Crystal & Symmetry & Case & Functional & Remark & ΔE$_{sub}$ [eV] \\
\hline
ordered Sn$_{0.125}$Ge$_{0.625}$Si$_{0.25}$ & Pmm2, no. 25 & antimony at the tin position (SbSn), 1 out of 4 & LDA & doubtful: it includes the strain energy of another functional's geometry & 0.74 \\